Computed values

formula & case & theory & remark & Zr 3d5/2 binding energy shift relative to the substrate peak [eV] \\
\hline
OH-terminated m-ZrO2(-111) (4.5 bridging OH nm⁻²) & surface Zr atom (bonded to 2 H and 6 O; 1.7 Å below the adsorbate-free surface's top heavy atom) beside intact adsorbed SiH3(NiPr2), coverage 0.75 per nm² & HSE06 ΔSCF on r2SCAN+rVV10 geometries & its lab check passed, but had no case like this; a bond of the surface opens; less sure for a transition metal in a compound & -0.51 \\